Calculated properties

Within r²SCAN+rVV10, (001)-oriented polar orthorhombic Hf<sub>0.5</sub>Zr<sub>0.5</sub>O<sub>2</sub> (space group Pca2_1) between short-circuited (110)-oriented rhodium electrodes (film thickness 8 cation planes, chemically ordered alloy, face-centered cubic rhodium strained in-plane to match the film, atomically sharp interfaces, single-domain state, P measured from cubic fluorite) (remark: not checked against measurements) is found to have an out-of-plane electric field in the film (negative if it opposes the polarization) of 2.3 MV/cm.

a shorted capacitor of tetragonal (P4mm) BaTiO3 (001) between SrO-ended SrMoO3(001) electrodes (17 cation planes thick, ending in TiO2, cubic perovskite SrMoO3 strained to fit the film, abrupt single-domain model) was studied in PBEsol in Quantum ESPRESSO on r²SCAN+rVV10 geometries (remark: not checked against measurements; carriers spilled into the film in r2SCAN+rVV10, so barriers and fields reflect a pinned band edge, not the interface), where its out-of-plane electric field in the film (negative if it opposes the polarization) equals -1.3 MV/cm.

Within LDA on r²SCAN+rVV10 geometries, a wurtzite Al<sub>0.86</sub>Sc<sub>0.14</sub>N(0001) capacitor with W-terminated WN(0001) electrodes under short-circuit boundary conditions (t = 8 cation layers, ordered zigzag chains of minority cations, WN (NiAs type) strained to film, monodomain, abrupt interfaces) (remark: not checked against measurements) is found to have an out-of-plane electric field in the film (negative if it opposes the polarization) of 4.0 MV/cm.

Within r²SCAN+rVV10, a shorted capacitor of polar (Pca21) HfO2 (001) between Ti-ended TiN(111) electrodes (8 cation planes thick, rock-salt TiN strained to fit the film, abrupt single-domain model, polarization counted from cubic fluorite, with 1 O removed for each outermost cation at its top interface, polarized away from the top interface) (remark: not checked against measurements) is found to have an out-of-plane electric field in the film (negative if it opposes the polarization) of -0.4 MV/cm.